DFT results

[ωB97M-V/C-PCM//B3LYP-D4] oxidation of the Si–Ge bond in the SiGe cluster model Si(GeH₃)₃-GeH₃ by ClO⁻ in water, 3 further explicit waters, etchant at 1 mol/L, one-step oxidation (remark: this method missed its lab check; the change with temperature is unreliable; only the oxidant's O transfer was searched, and its Cl transfer may be much faster; ωB97M-V's barriers for Ge and SiGe are far above those from measured etch rates): common logarithm of the transition-state theory (TST) rate per bond per second in 1 molar etchant at 80 °C = 1.4
[optB88-vdW//rev-vdW-DF2] CuI adsorbed on Al/Cu-terminated θ-CuAl₂(101) (remark: the same calculation in rev-vdW-DF2 missed its lab check on binding energies): free energy of adsorption with harmonic vibrational contributions at 200 °C and 10 Pa = -2.03 eV, free energy of adsorption with harmonic vibrational contributions at 300 °C and 10 Pa = -1.79 eV, free energy of adsorption with harmonic vibrational contributions at 400 °C and 10 Pa = -1.55 eV